Calculated properties

Q: What does DFT (r2SCAN) give for the (001) surface of Ba15EuSc16O40 in Pm?
A: The surface energy is 1.00 J/m2.

Q: What does r2SCAN+rVV10 give for the (01-12) face of KBa6SrBi3Te3 in No. 146 (remark: may be polar)?
A: The surface energy is 0.62 J/m2.

Q: What does DFT (r2SCAN) give for the (10-11) face of LiPtSb2 in No. 164?
A: The surface energy is 0.71 J/m2.

Q: What does DFT (r2SCAN) give for the (110) face of Mg9Ni7Sn8 in No. 216 (no spin)?
A: The surface energy is 1.01 J/m2.

Q: What does r2SCAN+rVV10 give for the (001) face of Pt3CuAg5 in No. 63?
A: The surface energy is 1.40 J/m2.

Q: What does r2SCAN+rVV10 give for the (110) face of ordered K2Hg0.75Cd0.25Te in No. 221?
A: The surface energy is 0.34 J/m2.

Q: What does DFT (r2SCAN) give for the (001) face of Ta2N3 in No. 63?
A: The surface energy is 1.61 J/m2.

Task: estimate the DFT (r2SCAN) result for the (321) face of Li3La3Sb4 in No. 220.
Answer: surface energy 0.64 J/m2

Task: estimate the r2SCAN+rVV10 result for the (001) face of Os5Ga2Si6 in No. 98.
Answer: surface energy 2.61 J/m2

Q: What does DFT (r2SCAN) give for the (210) face of Ni3GeN in No. 221 (no spin) (remark: perhaps lowered by a distortion)?
A: The surface energy is 0.70 J/m2.

Q: What does DFT (r2SCAN) give for the (021) face of HfTa3Co2 in No. 42 (no spin)?
A: The surface energy is 2.71 J/m2.

Task: estimate the DFT (r2SCAN) result for the (10-13) face of Hf2ZrOs3Ir3Al3 in No. 156 (remark: may be polar).
Answer: surface energy 2.80 J/m2

Q: What does DFT (r2SCAN) give for the (100) face of K16Hg5Te8 in No. 123?
A: The surface energy is 0.24 J/m2.

Q: What does DFT (r2SCAN) give for the (010) face of Be3(PO4)2 in No. 43?
A: The surface energy is 0.51 J/m2.

Q: What does r2SCAN+rVV10 give for the (001) face of ordered Hg0.25Cd0.75Te in No. 121?
A: The surface energy is 0.44 J/m2.

Task: estimate the r2SCAN+U+rVV10 result for the (213) face of CuAu2O4 in No. 88 (remark: may be polar).
Answer: surface energy 1.60 J/m2